Simulation summary

OH-terminated amorphous Al2O3 (7.2 OH nm⁻²), SiHCl3 adsorbed, 1.11 nm² slab cell, gas phase at 10 Pa by transition-state theory on optB88-vdW//r2SCAN+rVV10 (remark: not checked against measurements; includes a surface proton's move; one patch of a glass that a learned potential made; the slab has a lower form) => log10 of the fractional coverage of physisorbed or chemisorbed intact molecules in equilibrium with the gas at 250 °C, not counting reactions -4.9
clean (0001) facet of Ru, reaction C2H5S* + H2 → EtSH + H* at a full inhibitor layer of ethanethiol (bound by EtSH → C2H5S* + ½ H2; 6.3 per nm²), in-plane cell area 1.57 nm² by RPBE//r2SCAN+rVV10 (remark: r2SCAN+rVV10 missed its lab check on layers' densities and losses) => ΔEr for forming the adsorbed products from the non-interacting reactants 0.60 eV, overall reaction energy, separated reactants to separated products -0.60 eV, desorption energy of the gaseous by-product -1.20 eV
shorted SrRuO3(001)/PbTiO3(001)/SrRuO3(001) MFM stack (tetragonal P4mm ferroelectric, RuO2 electrode termination), 17 cation planes thick, ending in PbO, cubic perovskite SrRuO3 strained to fit the film, abrupt single-domain model, with Sr in place of all the outermost cations at its top interface, at the bottom electrode by PBEsol on r2SCAN+rVV10 geometries (remark: the same calculation in r2SCAN+rVV10 missed its lab check; carriers spilled into the film in r2SCAN+rVV10, so barriers and fields reflect a pinned band edge, not the interface; sensitive to spin; a band edge is near the Fermi level in r2SCAN+rVV10, so carriers may spill into the film; includes any change in the interface's bonding) => ferroelectric modulation of the electron barrier height (polarisation away from minus towards the electrode) 0.90 eV
the gas-phase ligand exchange HfI4 + Al(CH3)3 → Hf(CH3)I3 + Al(CH3)2I by r2SCAN-D4//ωB97X-D3(BJ) (remark: not checked against measurements; a lower saddle may exist; one step's saddle wasn't found in DFT) => enthalpy of the singlet transition state for step 2 of 2 relative to the separated reactants at 298 K 13.9 kJ/mol
monoclinic InAl7N8 in Cm, monoclinic, Cd_{In}, alloy with ordered site occupancies by r²SCAN => Bader charge on Cd for defect charge state q = -1 0.94 e
homogeneous gas-phase silylation step Rh(CH2CHCH2)3 + SiHCl3 → Rh(CH2CHCH2)2(SiCl3) + CH3CHCH2 by ωB97X-D3(BJ) => distance between the newly bonded Rh and Si atoms in the first product 2.24 Å, Mayer bond order of the new Rh-Si bond in the first product 0.95, Hirshfeld charge of Rh in the first product 0.23 e, distance between the newly bonded H and C atoms in the second product 1.10 Å, BO_Mayer(H–C) of the new bond in product 2 0.96
YF3(010), reaction Y(NMe2)2* + F* → Y vacancy + YF(NMe2)2(g) at a top Y atom (originally bonded to 8 F), 1.66 nm² cell by r2SCAN+rVV10 (remark: not checked against measurements; a state may be metastable) => ΔE_des of the etch product 6.46 eV
CoSi2 in Fm-3m, fluorite-type structure, in compression along [111], other stresses relaxed by r²SCAN (remark: past the first instability in r2SCAN) => compressive true stress σ_true at 8% compressive strain 26.6 GPa, compressive true stress σ_true at 10% compressive strain 34.6 GPa, compressive true stress σ_true at 12% compressive strain 42.9 GPa, compressive true stress σ_true at 14% compressive strain 53.7 GPa, compressive true stress σ_true at 16% compressive strain 64.1 GPa, compressive true stress σ_true at 18% compressive strain 71.2 GPa